At the r2SCAN level, the (001) surface of NbPt3 (I4/mmm) shows a work function Φ of 4.6 eV.